the gas-phase dissociative ionization e⁻ + Hdmamp → (CH3)2NCHC(CH3)2OH + H⁺ + 2 e⁻ (parent molecule: 1-dimethylamino-2-methyl-2-propanol) was studied in ωB97M-V//ωB97X-D3(BJ), where its thermochemical threshold energy at 0 K equals 17.34 eV. Within B2GP-PLYP-D3(BJ)//ωB97X-D3(BJ), the gas-phase dissociative ionization e⁻ + Ru(allyl)(cod) → Ru(allyl) + cod⁺ + 2 e⁻ (cod: 1,5-cyclooctadiene) (remark: not checked against measurements) is found to have a thermochemical threshold energy at 0 K of 11.84 eV.